ScSb15Br48(100) surface (Cm) / r²SCAN+rVV10 / E_surf: 0.19 J/m²
ZnC6O3NH14Cl (P-1) / r²SCAN+rVV10 / shear elastic modulus: 8 GPa / modulus of elasticity: 19 GPa
Fe2B (I4/mcm) / PBEsol / net spin moment: 1.08 μB/atom; vs experimental value: saturation moment per atom 1.27 μB (CuAl2 type)
Cu2GaAlSe4 (I-4) / HSE06+D3 / net spin moment: 0.00 μB/atom
Nb2CBi2 (R-3m) / r²SCAN+D4 (remark: with spin-orbit coupling) / energy above the convex hull of competing phases: 48 meV atom⁻¹
Ti16GeSi31 (C2), isolated Ge solute atom / r2SCAN / enthalpy of solution of the dopant: 0.32 eV / E_sol(dopant) at the solubility limit: 0.32 eV / dopant relaxation volume: 2.6 Å^3 / binding energy E_bind between a dopant atom and a vacancy: 0.15 eV
Co16Ru47Cu (Cm) / r2SCAN / density: 11.71 g/cm³ / energy above the convex hull of competing phases: 137 meV atom⁻¹ / atomisation energy per atom: 5.73 eV/atom / density of states at the Fermi level: 0.95 per eV per atom
TlTiWO5F (Ima2) / r2SCAN / volume per atom: 15.1 A^3/atom
Li2AlBO4 (I-4) / r2SCAN / ΔHf: -2.72 eV/atom
Pd13B2(1-10) surface (P-1) / r2SCAN / E_surf: 1.68 J/m²
Hg2Ge2Sb3P (C2) / r²SCAN+rVV10 / ΔHf: 0.09 eV/atom
LiSmS2 (I4_1/amd) / r2SCAN / density: 4.21 g/cm³ / energy above the convex hull of competing phases: -6 meV atom⁻¹
monoclinic Nb6C5, isolated Au solute atom / r2SCAN / solution energy of Au: 3.29 eV / solution enthalpy ΔH_sol of Au at the solid solubility limit: 3.29 eV / change in crystal volume on incorporating a single gold impurity: 5.3 Å^3
wurtzite InSb, substitutional titanium impurity at the indium site (TiIn) / r²SCAN+rVV10, against HSE06's band edges / depth of the donor charge transition level from the CBM: 0.22 eV / depth of the deepest CTL from the closest band edge: 0.15 eV
NbAsTe (Immm), interstitial N / r2SCAN / binding energy of a single interstitial N atom: -0.95 eV / relaxation volume of one N interstitial: 14.3 Å^3 / change in total magnetization of the cell upon insertion of one N atom: 0.00 Bohr magnetons
HfVAs(210) surface (Pnma) / r2SCAN (remark: on (210), next to Hf and V) / CH4 dissociated-state energy with the fragments next to each other (r2SCAN meta-GGA): -1.19 eV
Zr9Re4B (P63/mmc), (10-10) surface / the study of adsorption in HSE06+D4 (starting from r²SCAN's structures) (remark: on one of two sides that nearly tie) / H* adsorption energy ΔE_ads (hybrid DFT, HSE06+D4): -1.46 eV
V2WO8 (Cm) / the study of doping limits (r²SCAN, against HSE06's band edges) / p-type doping limit above the VBM: 2.14 eV
Cu2CdSnSe3S (Cm) / r²SCAN+rVV10 / ΔHf: -0.46 eV/atom
Th3Ni3Sb4(110) surface (I-43d), alternative termination, non-spin-polarized / r²SCAN+rVV10 (remark: may be polar) / E_surf: 1.72 J/m²
HfPd12Pb3 (P4/mmm) / r2SCAN / ΔHf: -0.47 eV/atom
RbAg2SbS4 (P3221) / r²SCAN+rVV10 / shear elastic modulus: 14 GPa / modulus of elasticity: 38 GPa
Cu12Ga3Ge (Pmm2) / r2SCAN / density: 8.89 g/cm³ / energy above the convex hull of competing phases: 7 meV atom⁻¹ / atomisation energy per atom: 3.77 eV/atom / density of states at the Fermi level: 0.29 per eV per atom
Sr2Pb(AsO4)2 (R-3m) / HSE06 with spin-orbit coupling / calculated band-gap energy: 4.90 eV
Pb2Bi2Se5 (P-3m1) / vdW-DF-cx / ΔHf: -0.45 eV/atom
TiNbSbO6 (P-1) / r²SCAN+U / shear elastic modulus: 64 GPa / modulus of elasticity: 161 GPa
tetragonal perovskite SrSnO3(001) surface / r2SCAN / E_surf: 1.30 J/m²
AgCuIn2Sn2S8(010) surface (Imm2) / r²SCAN+rVV10 / E_surf: 0.81 J/m²
B2 ThTe, face: (1 0 0), rich: Th / r²SCAN+rVV10 / (100) surface energy γ for the lowest-energy termination at the thorium-rich limit: 0.91 J/m² / work function Φ of the lowest-energy (100) surface termination at the Th-rich limit: 5.01 eV
Ba7Cu16MnO16 (I-42m) / r²SCANh / volume per atom: 15.8 A^3/atom
TaMnRu2 (Fm-3m) / r2SCAN / density: 12.32 g/cm³ / energy above the convex hull of competing phases: -44 meV atom⁻¹ / atomisation energy per atom: 6.34 eV/atom / density of states at the Fermi level: 0.81 per eV per atom
Ir2PbSn2(0001) surface (P6_3/mmc) / r2SCAN / electron work function: 4.35 eV